Calculated properties

Crystal  Space group  Case  Functional  Remark  Result
monoclinic Fe3 Ni2 Pd2 Pt2  #8  -  OFR2  -  DOS within ~0.4 eV of E_F 0.816 states/eV per atom; spin polarization near E_F -54.28 %; maximum atom-resolved spin moment 3.168 μ_B
L12 AuCu3  Pm-3m  Ga substituting for Cu, 1 in 24  DFT (PBEsol)  doubtful  DOS within ~0.4 eV of E_F 0.302 states/eV per atom
tetragonal Sn1 V3  #123  -  HSEsol  -  DOS within ~0.4 eV of E_F 0.654 states/eV per atom
hexagonal C2 Mo3 N2 Nb1  #187  neutral missing Mo atom (next to 3 C and 3 N), 32-site supercell  DFT (r2SCAN)  -  DOS within ~0.4 eV of E_F 0.347 states/eV per atom
monoclinic Ag2 Au3 In3  #12  neutral Ag self-interstitial, 24-site supercell  DFT (r2SCAN)  -  DOS within ~0.4 eV of E_F 0.278 states/eV per atom
trigonal As1 N2 U2  #164  neutral missing U atom, 30-site supercell  DFT (r2SCAN)  -  DOS within ~0.4 eV of E_F 0.766 states/eV per atom; spin polarization near E_F 84.58 %; total spin magnetic moment of the cell 12 μ_B; maximum atom-resolved spin moment 1.297 μ_B
trigonal In9 Zr2  #164  Nb-for-Zr substitution, on 1 of 6 sublattice sites  HSE03  -  DOS within ~0.4 eV of E_F 0.377 states/eV per atom
Sr3LaFe4O12  Im-3m  neutral Sr vacancy, 40-atom cell  DFT (r2SCAN)  -  DOS within ~0.4 eV of E_F 0.165 states/eV per atom; maximum atom-resolved spin moment 3.297 μ_B